Q: What does DFT-PBEsol give for a sheet of CrGaS2Cl2 (on the lattice of CrGaS2Br2)?
A: The mean distance to the nearest neighbour is 2.393 Å, the height between the outermost atoms is 5.299 Å and the mean distance from the Cl site to its 2 nearest neighbours is 2.390 Å.

Q: What does PBE+D3(BJ) give for AgO4I (I-42m) (+0.8% biaxial strain in the (001) plane) (remark: doubtful)?
A: The lattice constant c is 7.137 Å, the mean distance to the nearest neighbour is 1.942 Å, the shortest distance from O to its first shell of neighbours is 1.843 Å and the longest distance from O to its first shell of neighbours is 1.843 Å.

Task: estimate the DFT (LDA) result for ScSiGeNbO8 (I-4m2).
Answer: electron effective mass 2.10 m_e

Q: What does GLLB-SC give for Al4P3As (Cm) (-3.6% uniaxial strain along [010], other dimensions held)?
A: The computed smallest direct gap is 2.332 eV.

Task: estimate the MACE-MPA-0 (machine-learned potential) result for La2YAlO6 (P-6m2) (remark: without LO-TO splitting).
Answer: highest zone-center phonon 836 cm-1

Q: What does DFT-PBE give for TaWAl<sub>6</sub> (P4/mmm) (remark: without LO-TO splitting)?
A: The highest zone-center phonon is 344 cm-1.

Q: What does DFT-r2SCAN give for TaSiC<sub>2</sub> (P3m1)?
A: The volume is 12.3 Å³/atom.

Task: estimate the DFT-PBEsol result for ordered Mg<sub>0.4</sub>Zn<sub>0.6</sub>O (Imm2) (uniaxially strained by -1.5% along [100]) (remark: doubtful).
Answer: hole mass (harmonic mean over directions) 0.769 m_e

Task: estimate the LDA (VWN) result for FePdPt2 (P4/mmm) (remark: not the ground state).
Answer: magnetic moment 1.05 μB/atom

Q: What does DFT-PBEsol give for NaBiPI (R3m)?
A: The formation energy is -0.54 eV/atom.

Task: estimate the DFT-PBE result for TbRhSi<sub>3</sub> (I4mm) ((001)-plane biaxial strain: +1.5%).
Answer: strain normal to the (001) plane -1.248 %

Task: estimate the DFT-r2SCAN result for FeSe (Cmme).
Answer: density of states within about 0.4 eV of the Fermi level 0.381 states/eV per atom and largest spin moment on one atom 2.673 μB

Task: estimate the DFT-r2SCAN result for ScAlBN<sub>3</sub> (P3m1) (remark: doubtful).
Answer: electron effective mass 2.21 m_e

Task: estimate the PET-MAD-S 1.6 (machine-learned potential) result for ordered CdS<sub>0.5</sub>Se<sub>0.5</sub> (P3m1).
Answer: lowest optical phonon at the zone centre (negative if imaginary) 31.67 cm⁻¹

Task: estimate the CHGNet 0.3.0 (machine-learned potential) result for Ba<sub>2</sub>ScNbO<sub>6</sub> (P4/mmm) (ordered P4/mmm structure with 33% unlike-atom pairs).
Answer: volume 14.5 Å³/atom

Task: estimate the SevenNet-l3i5 (machine-learned potential) result for Nb<sub>3</sub>Co<sub>3</sub>GeSi<sub>2</sub> (P-6).
Answer: bulk modulus 208 GPa

Task: estimate the DFT-PBE result for TiZr2Se6 (Immm).
Answer: formation energy -0.92 eV/atom

Q: What does DFT-PBE give for CaTaO3 (Pm-3m) (+1.5% uniaxial strain along [110], other dimensions held)?
A: The density of states within about 0.2 eV of the Fermi level is 0.231 states/eV per atom.

Q: What does DFT-PBEsol give for SrCaZr<sub>2</sub>O<sub>6</sub> (Cmmm) (constrained to the BaCaZr<sub>2</sub>O<sub>6</sub> lattice)?
A: The electron effective mass is 0.53 m_e.

Task: estimate the DFT (LDA) result for ceria (CeO<sub>2</sub>).
Answer: computed band gap 1.97 eV
In experiments on CeO2 (Fm-3m), the band gap is 3.2 eV (approximate value).

Task: estimate the PET-OMat-S (machine-learned potential) result for La<sub>2</sub>Mn<sub>2</sub>I (P-6m2).
Answer: formation energy -0.47 eV/atom

Q: What does DFT (LDA) give for ordered Ti<sub>0.5</sub>Zr<sub>0.5</sub>O<sub>2</sub> (Pmmn)?
A: The volume is 10.1 Å³/atom.

Q: What does WC give for W<sub>3</sub>Co<sub>3</sub>SnGeSi<sub>2</sub> (Pm) (remark: doubtful: it includes the strain energy of another functional's geometry)?
A: The formation energy is -0.03 eV/atom.

Task: estimate the DFT-PBEsol result for Pd<sub>3</sub>NiGe<sub>2</sub>Si<sub>2</sub> (Pm) ((001)-plane biaxial strain: -1%).
Answer: lattice constant a 5.497 Å, lattice constant b 3.430 Å, lattice constant c 6.119 Å, density 8.339 g/cm³, mean distance to the nearest neighbour 2.398 Å and shortest distance from Pd to its first shell of neighbours 2.344 Å